First-principles data

Ca2BC3O5N3 in R3 by DFT-HSE06 -> ΔEf -1.6 eV/atom
RhIrS₃ in R3̄, #148, temperature: 600, bands: hse06, carriers: holes, doping: 19 by AMSET without the carriers' screening of phonons (r2SCAN's bands fitted to HSE06's, with spin-orbit coupling) -> 1/τ_POP (holes, pure crystal, 600 K) 11.7 per ps, AMSET thermopower at 600 K for 10¹⁹ cm⁻³ hole doping 566 μV K⁻¹